Simulation summary

DFT (LDA) predicts that RbO (space group Immm, No. 71) has a lowest optical phonon at the zone centre (negative if imaginary) of 100.7 cm⁻¹.
PET-OMAD-S (machine-learned potential) gives TaNb5C6 (space group P-6m2) a lowest optical phonon at the zone centre (negative if imaginary) of 54.46 cm⁻¹.
DFT (LDA) gives Ti₂SrCaO₆ (space group Amm2, No. 38) (ε_biax = -2% in the (001) plane) a calculated band gap of 1.98 eV.
DFT-PBEsol predicts that perovskite NiKF₃ (space group Pm3̄m, No. 221) (ε_biax = +1.6% in the (001) plane) (remark: doubtful) has a density of 4.075 g/cm³, a mean distance to the nearest neighbour of 2.146 Å, a shortest distance from K to its first shell of neighbours of 2.803 Å, a longest distance from K to its first shell of neighbours of 2.840 Å and a strain normal to the (001) plane of -1.087 %. Experimentally, unstrained NiKF3 (cubic perovskite, Pm-3m) has a density of 3.986 g/cm³ (298 K, X-ray density).